DFT results

At the GGA-PBEsol level, Mn2ZrTiO6 [R3] (+1.5% uniaxial strain along [1-100], other dimensions held) (remark: doubtful) shows an electron effective mass m* of 2.14 m₀.
According to GGA-PBEsol, Pb6S3Se2Te [P2/m] has a mean atomic volume of 28 A^3/atom.
At the PBE+U level, Cd<sub>8</sub>Pd<sub>2</sub>GdTb [Cmmm] shows an a of 13.02 Å, a length of lattice vector b of 19.86 Å and a length of lattice vector c of 4.188 Å.
At the GGA-PBE level, Ge<sub>3</sub>Si<sub>3</sub>N<sub>8</sub> [Cc] ((100) in-plane biaxial strain of -1%) shows an E<sub>strained</sub> − E<sub>unstrained</sub> of 2.737 meV per atom and a mean biaxial stress (tension positive) of -3.777 GPa.